First-principles data

With r2SCAN, we obtain for BaFe2Al9 (space group P6/mmm) a single-axis rms displacement u_rms (Ba, 0 K) of 0.043 angstrom, a single-axis rms displacement u_rms (Fe, 0 K) of 0.039 angstrom and a single-axis rms displacement u_rms (Al, 0 K) of 0.054 angstrom.
Calculations on Ca₂Pt₂Ga (space group C2/c) with r2SCAN yield a single-axis rms displacement u_rms (Ca, 0 K) of 0.052 angstrom, a single-axis rms displacement u_rms (Pt, 0 K) of 0.033 angstrom and a single-axis rms displacement u_rms (Ga, 0 K) of 0.043 angstrom.
Calculations on ordered CdTe₀.₇₅Se₀.₂₅ (space group P4̄3m) with r2SCAN+rVV10 yield a single-axis rms displacement u_rms (Cd, 0 K) of 0.049 angstrom, a single-axis rms displacement u_rms (Te, 0 K) of 0.043 angstrom and a single-axis rms displacement u_rms (Se, 0 K) of 0.047 angstrom.
With r2SCAN, we obtain for CdO (cadmium oxide) (space group P3m1) a single-axis rms displacement u_rms (Cd, 0 K) of 0.044 angstrom and a single-axis rms displacement u_rms (O, 0 K) of 0.060 angstrom.
With r2SCAN, we obtain for TlNdMo₂O₈ (space group P4/nnc) a single-axis rms displacement u_rms (Tl, 0 K) of 0.048 angstrom, a single-axis rms displacement u_rms (Nd, 0 K) of 0.033 angstrom, a single-axis rms displacement u_rms (Mo, 0 K) of 0.036 angstrom and a single-axis rms displacement u_rms (O, 0 K) of 0.064 angstrom.
With r2SCAN, we obtain for hcp silver a single-axis rms displacement u_rms (Ag, 0 K) of 0.041 angstrom.
With r2SCAN, we obtain for MnV₂Se₂S₂ (space group C2/m) a single-axis rms displacement u_rms (Mn, 0 K) of 0.051 angstrom, a single-axis rms displacement u_rms (V, 0 K) of 0.043 angstrom, a single-axis rms displacement u_rms (Se, 0 K) of 0.039 angstrom and a single-axis rms displacement u_rms (S, 0 K) of 0.049 angstrom.
Calculations on La₂Rh₂In (space group P4/mbm) with r2SCAN yield a single-axis rms displacement u_rms (La, 0 K) of 0.039 angstrom, a single-axis rms displacement u_rms (Rh, 0 K) of 0.052 angstrom and a single-axis rms displacement u_rms (In, 0 K) of 0.043 angstrom.